Simulation summary

When spinel CdIn$_2$Se$_4$ is calculated with r2SCAN+rVV10, the shear modulus is 19 GPa and the Young's modulus is 51 GPa.
When Sb$_2$O$_3$ (No. 4) is calculated with r2SCAN+rVV10, the shear modulus is 13 GPa and the Young's modulus is 33 GPa.
As measured, P2O5 (amorphous) has a shear modulus of 12.1 GPa and a Young's modulus of 31.1 GPa. We ran r2SCAN+rVV10 on O'-form P$_2$O$_5$ and found that its shear modulus is 44 GPa and its Young's modulus is 101 GPa.
We ran r2SCAN+rVV10 on RbPtPb$_3$ (No. 194) and found that its shear modulus is 8 GPa and its Young's modulus is 21 GPa.
When GdPdAuIn (No. 166) is calculated with r2SCAN, the shear modulus is 23 GPa and the Young's modulus is 64 GPa.
When EuTa2NbO6 (Immm) is calculated with r2SCAN, the shear modulus is 105 GPa and the Young's modulus is 268 GPa.
We ran r2SCAN on CsGeSi$_4$B (No. 40) and found that its shear modulus is 58 GPa and its Young's modulus is 138 GPa.
We ran r2SCAN+rVV10 on Na$_3$CuZn$_2$As$_3$ (No. 189) and found that its shear modulus is 19 GPa and its Young's modulus is 50 GPa.
We ran r2SCAN on Lu2Be4O (P-6m2) and found that its shear modulus is 63.7 GPa and its Young's modulus is 157 GPa.
Experimentally, NaI (Fm-3m) has a shear modulus of 8.5 GPa (polycrystal, 298 K) and a Young's modulus of 22 GPa. When NaI (No. 186) is calculated with PBE, the shear modulus is 2 GPa and the Young's modulus is 5 GPa.
When CoAsS (No. 29) is calculated with PBE, the shear modulus is 108 GPa and the Young's modulus is 256 GPa.
When half-Heusler LuNiSb (F-43m) is calculated with r2SCAN, the shear modulus is 69 GPa and the Young's modulus is 169 GPa.